{"compound": "Nb6MoRu", "space_group": "I4/mmm, tetragonal", "system": "sheared by +3.6% between the [110] and [001] axes", "method": "LDA", "mean density of states in a window of roughly ±0.2 eV centred on EF [states/eV per atom]": 0.661}